DFT results

Ga$_2$Zn$_2$ScY (P-3m1); r2SCAN+SOC; ΔH$_f$ -0.64 eV per atom